First-principles data

Compound, Space group, Case, Method, Remark, Result
Ti2Rh6B, No. 225, "(111)-oriented surface, 18.0 Å thick", HISS, -, density of states within about 0.2 eV of the Fermi energy 0.526 states/eV per atom
Co2Pt3Cu, No. 123, -, DFT (r2SCAN), -, density of states within about 0.2 eV of the Fermi energy 0.695 states/eV per atom; spin polarisation of the electronic states near the Fermi level -55.03 %; maximum spin magnetic moment on a single atom 2.199 μB
Fe3GeTe2, No. 194, "freestanding sheet, 2-layer stack", DFT (LDA), -, density of states within about 0.2 eV of the Fermi energy 0.860 states/eV per atom; spin polarisation of the electronic states near the Fermi level -12.80 %; maximum spin magnetic moment on a single atom 2.280 μB
SrPtSb, P-6m2, -, DFT (LDA), -, density of states within about 0.2 eV of the Fermi energy 0.510 states/eV per atom; mean Fermi velocity ⟨vF⟩ 5.983 10⁵ m/s
Ti3Mo2, No. 166, "(0001)-oriented surface, 9.1 Å thick", DFT-PBEsol, -, density of states within about 0.2 eV of the Fermi energy 1.296 states/eV per atom
W2Pt3Pd, Pmm2, "(110) surface, 4.5 Å film", vdW-DF2, -, density of states within about 0.2 eV of the Fermi energy 0.816 states/eV per atom
MnPt7Si2, I4/mmm, "(100) surface, 3.9 Å film", hybrid DFT (HSE06), not the ground state, density of states within about 0.2 eV of the Fermi energy 0.269 states/eV per atom; spin polarisation of the electronic states near the Fermi level -11.82 %; maximum spin magnetic moment on a single atom 4.456 μB
FePt2Ni8, -, "thin (100)-oriented layer, around 12 Å in thickness, indices relative to the ordered structure's axes, outermost Pt exchanged for Mn", AM05, -, density of states within about 0.2 eV of the Fermi energy 1.148 states/eV per atom; spin polarisation of the electronic states near the Fermi level -60.54 %; maximum spin magnetic moment on a single atom 3.962 μB
HfTaSe2Te2, No. 10, "freestanding sheet, 2-layer stack", r²SCAN+D3(BJ), -, density of states within about 0.2 eV of the Fermi energy 0.441 states/eV per atom
ZrTaC2, Pmmn, "(010) surface, 4.6 Å film", BLYP, -, density of states within about 0.2 eV of the Fermi energy 0.432 states/eV per atom
MgAgCuIn, No. 216, "(110)-oriented surface, 4.6 Å thick", TM, doubtful, density of states within about 0.2 eV of the Fermi energy 0.377 states/eV per atom
CaAu2Zn5, No. 71, "(100)-oriented surface, 9.5 Å thick", HISS, -, density of states within about 0.2 eV of the Fermi energy 0.382 states/eV per atom
TiMo4, No. 166, "(0001)-oriented surface, 18.1 Å thick", DFT (LDA), -, density of states within about 0.2 eV of the Fermi energy 0.663 states/eV per atom
TiPd7Cu4, No. 164, "(10-10)-oriented surface, 3.7 Å thick", DFT (LDA), -, density of states within about 0.2 eV of the Fermi energy 0.793 states/eV per atom
CoAu2Zn5, -, "(100) film, about 8 Å thick (on the ordered crystal's own axes)", SOGGA, -, density of states within about 0.2 eV of the Fermi energy 0.371 states/eV per atom
SrCuNiP2, No. 119, "(100)-oriented surface, 12.0 Å thick", hybrid DFT (HSE06), -, density of states within about 0.2 eV of the Fermi energy 0.280 states/eV per atom
CaScPt2Ga2, No. 164, "(11-20)-oriented surface, 8.7 Å thick", optB88-vdW, -, density of states within about 0.2 eV of the Fermi energy 0.708 states/eV per atom
IrCoCuAl, F-43m, "(110) surface, 4.1 Å film", HSE03, -, density of states within about 0.2 eV of the Fermi energy 0.378 states/eV per atom; spin polarisation of the electronic states near the Fermi level -7.44 %; maximum spin magnetic moment on a single atom 2.003 μB
La3NTeSe, P21/m, "(110) surface, 11.4 Å film", HSE03, -, density of states within about 0.2 eV of the Fermi energy 0.483 states/eV per atom
SrAu3Sn2, No. 12, "(100)-oriented surface, 8.3 Å thick", hybrid DFT (HSE06), doubtful, density of states within about 0.2 eV of the Fermi energy 0.220 states/eV per atom
Hf5Zn, No. 123, -, DFT (LDA), -, density of states within about 0.2 eV of the Fermi energy 1.221 states/eV per atom
Y3Au4Ga2, C2/m, "(010) surface, 6.8 Å film", hybrid DFT (HSE06), -, density of states within about 0.2 eV of the Fermi energy 0.450 states/eV per atom
LaRh2P2, No. 139, "(100)-oriented surface, 6.2 Å thick", hybrid DFT (HSE06), -, density of states within about 0.2 eV of the Fermi energy 0.465 states/eV per atom
La2CoPtGe4, Amm2, -, HISS, -, density of states within about 0.2 eV of the Fermi energy 0.350 states/eV per atom